Computed values

formula, symmetry, case, theory, remark, result
ordered Hg0.4Zn0.6Se0.8Te0.2, R3m, at 8 gigapascals, Stillinger-Weber (force field), -, lowest optical phonon at the zone centre (negative if imaginary) 33.41 cm⁻¹
Sn2GeS3, Cm, -, BLYP, doubtful: it relaxed to a cell whose proportions differ from the given one's by over 8%, volume 27.8 Å³ per atom
Zr2Ag3, P4/nmm, +1% biaxial strain in the (100) plane, r2SCAN+SOC, -, density of states within about 0.2 eV of the Fermi level 0.583 states/eV per atom
ordered Zr0.25Ti0.75TaSi, Amm2, -, TM, -, density of states within about 0.4 eV of the Fermi level 0.574 states/eV per atom
α-BeO, -, +1% uniaxial strain parallel to [1-100], r2SCAN, -, mean transverse strain -0.185 %
Sc2Cd, Cmcm, -, r2SCAN+SOC, -, formation energy -0.24 eV per atom
ordered CuIn0.5Al0.5Se0.5S1.5, P1, -, PBEsol, -, formation energy -0.63 eV per atom
CuC4N3, Ima2, constrained to the AgC4N3 lattice, LDA, -, calculated band gap 2.87 eV
RbAgGaF5, Pmmm, constrained to the RbKGaF5 lattice, HSE06+BSE, -, binding energy of the lowest direct exciton 2.982 eV
BeHgS2, Cm, (001) in-plane biaxial strain of -0.75%, r2SCAN, -, volume 19.2 Å³ per atom
PtMnTe4, P2/m, -, rVV10, not the ground state, volume 26.8 Å³ per atom
hexagonal Mg3BN3, -, (11-20) in-plane biaxial strain of +1%, r2SCAN, -, calculated smallest direct gap 1.824 eV
Co3Al2B2, Cmmm, -, r2SCAN, -, lowest optical phonon at the zone centre (negative if imaginary) 125.6 cm⁻¹
TiPtAl, P63/mmc, -1.2% uniaxial strain parallel to [11-20], rev-vdW-DF2, -, density of states within about 0.2 eV of the Fermi level 0.703 states/eV per atom
In6Te5S, Cm, -, PET-OMAD-S+D3(BJ) (machine-learned potential), -, volume 31.6 Å³ per atom
Co2SbAsS2, P21, "+3% uniaxial strain along [001], other dimensions held", MS1, -, calculated smallest direct gap 1.184 eV
ordered In0.25Al0.75P0.5Sb0.5, Cmm2, -, AM05, -, volume 25.8 Å³ per atom
Sc3Se2S2, C2/m, +1% biaxial strain in the (001) plane, MACE-MPA-0 (machine-learned potential), -, lowest optical phonon at the zone centre (negative if imaginary) 83.44 cm⁻¹
AgNi7, P4/mmm, -, rVV10+SOC, -, net magnetic moment 0.50 μB per atom
MgIn2SnN4, I-42m, -, HSE12, -, calculated smallest direct gap 1.726 eV
MgCuZn, Pm, -, HSE06, -, volume 15.4 Å³ per atom
In2GaPAs2, I-4m2, -, r2SCAN, -, mean electron effective mass 0.04 electron masses
Na2LaTlI6, R3, at 1 GPa, vdW-DF, -, calculated band gap 2.51 eV
Ir2NiAu2, R-3m, -, PBEsol, -, bulk modulus 248 GPa